{"formula": "clean anatase TiO2(101) surface", "case": "surface Ti atom (bonded to 5 O, and to N of the adsorbate; 0.8 Å below the adsorbate-free surface's top heavy atom) beside intact adsorbed N2O, coverage 0.86 × 10¹⁴ cm⁻²", "xc": "HSE06 ΔSCF on r2SCAN+rVV10 geometries", "remark": "its calibration, in a metal, may not carry over; less sure for a transition metal in a compound", "core-level Ti 2p3/2 binding energy (from the vacuum level of the adsorbate-free surface, calibrated to one measured line) [eV]": 463.63}
{"formula": "hexagonal Si2Ta", "sg": "P6222, No. 180", "case": "substitutional Hf impurity at the Ta site", "xc": "RPBE on r2SCAN geometries", "remark": "not checked against measurements", "solution energy (against bulk Hf and bulk Ta) [eV]": -0.06}
{"formula": "CH3NCH2 adsorbed on Si-terminated MnP-type RhSi(011) (axes b < a < c) precovered with 12.6 Si per nm²", "case": "1.58 nm² cell", "xc": "optB88-vdW//rev-vdW-DF2", "remark": "the same calculation in rev-vdW-DF2 missed its lab check on clean surfaces; the surface itself rearranges; the search may have missed a lower arrangement of the layer", "adsorption energy (negative if bound) [eV]": -2.14, "change in adsorption energy from the clean surface (positive if weaker) [eV]": -0.64}
{"formula": "amorphous In-Zn oxide (In:Zn = 1:1)", "case": "Zn atom (bonded to 4 O; 3.41 Å from the defect) at interstitial H (charge -1; as H on metal; nearest metals Zn at 1.6 Å, In at 2.0 Å, In at 2.7 Å, Zn at 2.7 Å and Zn at 2.8 Å)", "xc": "r2SCAN", "remark": "such values missed their lab check; a learned potential made the glass; usually not the lowest form at this charge; includes a lasting rearrangement of the glass", "quadrupole coupling C_Q of ⁶⁷Zn [MHz]": 13.6, "field-gradient asymmetry η": 0.80}
{"formula": "ferroelectric LiNbO3", "case": "substitutional Ni impurity at the Nb site", "xc": "HSE06", "remark": "a charge may not be stable; a further charge may be stable; this method missed its lab check", "lowest stable charge [e]": -5}
{"formula": "Se2W", "case": "Se primary knock-on atom (PKA), 2H stacking, CN = 3 (W), 150-atom cell, 0 K, cell parameters from r2SCAN+rVV10, launched in the [-1 0.04 0.96 0.42] direction, 4° off the nearest bond, miss distance 0.2 Å from the W atom 2.5 Å in front", "xc": "r2SCAN molecular dynamics", "farthest excursion of the struck atom (after a recoil of 6.91 eV) [Å]": 0.70, "farthest excursion of the struck atom (after a recoil of 11.9 eV) [Å]": 1.11, "farthest excursion of the struck atom (after a recoil of 17.2 eV) [Å]": 1.44, "farthest excursion of the struck atom (after a recoil of 20.6 eV) [Å]": 1.63, "farthest excursion of the struck atom (after a recoil of 24.8 eV) [Å]": 1.88, "farthest excursion of the struck atom (after a recoil of 29.7 eV) [Å]": 2.17}
{"formula": "individual Sc atom on a free-standing 1H-MoTe2 membrane with a single-atom Mo vacancy", "xc": "r2SCAN+rVV10", "remark": "not checked against measurements; a trap on the path costs more to leave; leaving the opening costs more", "barrier to pass through the sheet from where it lands [eV]": 0.18}
{"formula": "Ru(0001) surface with a monolayer of hydrogen adsorbed at fcc hollow sites", "case": "C atom (in C8H22N2Si; bonded to 3 C and N; C-C 1.52 to 1.53 Å, C-N 1.54 Å) of reacted SiH2(NHtBu)2 (turned into C8H23N2Si (with H from the slab, on Ru)), coverage 0.63 × 10¹⁴ cm⁻²", "xc": "r2SCAN ΔSCF on r2SCAN+rVV10 geometries", "remark": "its lab check passed, but had no case like this; other products may be lower; the hole is probably overscreened in this small cell; a charge-transfer final state, so the main line may lie higher", "core-level C 1s binding energy (from the Fermi level, calibrated to one measured line) [eV]": 287.28}
{"formula": "gaseous Co(SiH3)(CO)", "case": "name: carbonyl(silyl)cobalt", "xc": "ωB97M-V//ωB97X-D3(BJ)", "remark": "not checked against measurements; spin-contaminated", "adiabatic ionization energy (the cation is rearranged) [eV]": 7.52}
{"formula": "fluorinated α-Al2O3(1-102), with 8.2 terminal F and 8.2 bridging F per nm²", "case": "recoil ejection of AlF from the surface, kick along the outward normal to the group AlF as a whole, which has 3 Al-O and 2 Al-F bonds to the surface and whose Al lies 1.57 Å below the highest atom, 1.22 nm² cell at 0 K", "xc": "r2SCAN", "mean Bader charge of the O bonded to it (before the kick) [e]": -1.66}
{"formula": "glassy Zr2Al2O7", "case": "reaction Al-O + H2 → Al-H + H-O of one molecule with one Al-O bond, one site chosen for a low-lying TS, bond length 1.86 Å, attacked Al neighbors: 5 O, leaving O neighbors: 2 Al + 2 Zr, angles to the bond: 90°, 132°, 140°", "xc": "transition-state theory on r2SCAN+rVV10", "remark": "not checked against measurements; a learned potential made the glass; rough, as the saddle's unstable mode wasn't resolved; no tunnelling or back reaction", "log10 of the prefactor in s⁻¹ (including the zero-point term, 25 °C)": 13.3, "log10 of the prefactor in s⁻¹ (including the zero-point term, 400 °C)": 13.1, "log10 of the prefactor in s⁻¹ (including the zero-point term, 900 °C)": 13.0}
{"formula": "Co at the coherent Cu(111)/bilayer h-BN interface", "case": "one solute atom per 0.66 nm², with BN strained 0.7% and 0.7% to fit a 1:1 surface-cell match at 0° rotation", "xc": "RPBE+D4", "remark": "the same calculation in r2SCAN missed its lab check; an idealized interface, with no sites tried inside the BN; its dispersion energy is unsure; its electronic state is unsure", "Rice-Wang change in the work of separation per solute atom (negative if embrittling) (solute on the Cu fracture surface) [eV]": 0.02}